Calculated properties

| formula | space group | functional | result |
|---|---|---|---|
| PdB$_{2}$O$_{4}$ | I$\bar{4}$2d, tetragonal | r2SCAN | single-crystal elastic constant C11 420 GPa; single-crystal elastic constant C12 108 GPa; single-crystal elastic constant C13 108 GPa; single-crystal elastic constant C33 362 GPa; single-crystal elastic constant C44 112 GPa; single-crystal elastic constant C66 87.8 GPa |
| Pr$_{5}$C$_{2}$Cl$_{9}$ | P$\bar{1}$, triclinic | r2SCAN | single-crystal elastic constant C45 -0.4 GPa; single-crystal elastic constant C46 1.3 GPa; single-crystal elastic constant C56 0.1 GPa |
| Pt$_{2}$PdSc$_{4}$ | R$\bar{3}$m, rhombohedral | r2SCAN | single-crystal elastic constant C11 174 GPa; single-crystal elastic constant C12 91.4 GPa; single-crystal elastic constant C13 88.8 GPa; single-crystal elastic constant C33 167 GPa; single-crystal elastic constant C44 53.3 GPa; single-crystal elastic constant C14 9.0 GPa |
| TaYSr$_{2}$O$_{6}$ | C2/m, monoclinic | r2SCAN | single-crystal elastic constant C46 -7.6 GPa |